Simulation summary

DFT-PBEsol run on monoclinic Si₈GeC₇ (space group Pm) (remark: doubtful: it includes the strain energy of another functional's geometry) finished: energy of mixing from SiGe and SiC in the Pm structure = 35.88 meV/atom